{"formula": "Cl2 O5 Sb4", "sg": "P2_1/c", "xc": "r2SCAN+rVV10", "remark": "has imaginary modes", "most negative vibrational frequency of the lattice [cm⁻¹]": -27, "frequency of the highest phonon mode [cm⁻¹]": 880, "maximum ω_LO(Γ) [cm⁻¹]": 880}
{"formula": "Ge3 Sr5", "sg": "I4/mcm", "xc": "HSE06 + SOC", "undoped conductivity σ divided by scattering time τ at room temperature [×10¹⁸ per Ω m s]": 11, "undoped conductivity σ divided by scattering time τ at 600 K [×10¹⁸ per Ω m s]": 14, "undoped conductivity σ divided by scattering time τ at 900 K [×10¹⁸ per Ω m s]": 18}
{"formula": "MgHgTe2", "sg": "Pmn21", "xc": "r2SCAN+rVV10", "vibrational free energy F_vib at T = 50 K [meV per atom]": 20, "vibrational free energy F_vib at T = 100 K [meV per atom]": 11, "vibrational free energy F_vib at T = 200 K [meV per atom]": -21, "vibrational free energy F_vib at T = 298 K [meV per atom]": -64, "vibrational free energy F_vib at T = 600 K [meV per atom]": -239, "vibrational free energy F_vib at T = 1000 K [meV per atom]": -532}
{"formula": "Hg3 Mg1 Se4", "sg": "I-42m", "case": "hole transport", "xc": "r2SCAN + SOC", "remark": "The undoped crystal's own electrons and holes change the coefficient by 10 μV/K or more up to 10¹⁹ per cm³ at 600 K and up to 10²⁰ at 900 K, and the second set's often at heavier doping and lower temperature too. Those values, of which some even have their sign reversed, hang on the gap, and on giving electrons and holes the same relaxation time. r2SCAN usually makes a gap too narrow. HSE06 gives these bands a gap of 0.69 eV", "absolute Seebeck coefficient S(T = 600 K) at doping level N = 1e+18 cm⁻³ [uV/K]": -98, "absolute Seebeck coefficient S(T = 600 K) at doping level N = 1e+19 cm⁻³ [uV/K]": 358, "absolute Seebeck coefficient S(T = 600 K) at doping level N = 1e+20 cm⁻³ [uV/K]": 238, "absolute Seebeck coefficient S(T = 600 K) at doping level N = 1e+21 cm⁻³ [uV/K]": 105}
{"formula": "Ba3AlS4Br", "sg": "Pnma", "xc": "r2SCAN+rVV10 and r2SCAN", "average LO phonon energy [meV]": 26}
{"formula": "Ba2MnS3", "sg": "Pnma", "xc": "r2SCAN+rVV10", "root-mean-square displacement of sulfur atoms along a at 298 K [Å]": 0.102, "rms vibrational amplitude of S in the b direction at 298 K [Å]": 0.098, "root-mean-square displacement of sulfur along the c axis at 298 K [Å]": 0.100}
{"formula": "orthorhombic strontium hafnate", "sg": "Pnma", "xc": "r²SCAN", "rms atomic displacement of strontium per Cartesian direction at 298 K [Å]": 0.085, "rms atomic displacement of hafnium per Cartesian direction at 298 K [Å]": 0.054, "rms atomic displacement of oxygen per Cartesian direction at 298 K [Å]": 0.087}
{"formula": "defect chalcopyrite zinc indium telluride", "case": "hole transport", "xc": "r2SCAN + SOC", "maximum power factor divided by relaxation time at room temperature [×10¹⁰ W/(m K² s)]": 6.1, "maximum power factor divided by relaxation time at 600 K [×10¹⁰ W/(m K² s)]": 18, "maximum power factor divided by relaxation time at 900 K [×10¹⁰ W/(m K² s)]": 34}
{"formula": "Sr2Hf7O16", "sg": "R-3", "xc": "r²SCAN", "volume [Å³ per atom]": 12.5}
{"formula": "Ga1 O3 Si1", "sg": "P-31m", "case": "at 600 K", "xc": "r²SCAN", "phonon thermal conductivity (κ_ph) [W/(m K)]": 17, "monoisotopic lattice thermal conductivity [W/(m K)]": 17, "polycrystalline lattice thermal conductivity (100 nm grain size) [W/(m K)]": 9.0, "phononic thermal diffusivity [mm²/s]": 5.3, "volumetric specific heat at constant volume [MJ/(m³ K)]": 3.18, "anharmonic phonon line width in % of frequency (heat-capacity-weighted average)": 1.8}
{"formula": "S1 Sb2 Se2", "sg": "R3m", "xc": "r2SCAN+rVV10", "energy above hull (E_hull) [meV per atom]": 47, "cohesive energy (E_coh) [eV/atom]": 3.07, "mass per unit volume [g/cc]": 5.49, "formation energy with SOC [eV/atom]": -0.242}
{"formula": "hexagonal molybdenum ditelluride", "xc": "r2SCAN+rVV10", "α_V/3 at room temperature [×10⁻⁶ K⁻¹]": 8.5, "average linear CTE (300–1000 K) [×10⁻⁶ K⁻¹]": 8.7, "direction-averaged linear thermal expansivity at room temperature from a full quasi-harmonic calculation [×10⁻⁶ K⁻¹]": 9.0, "thermodynamic Gruneisen parameter (300 K)": 0.55, "thermal pressure coefficient γ_V at room temperature [MPa/K]": 0.83, "relative volume increase due to zero-point motion [% of volume]": 0.23}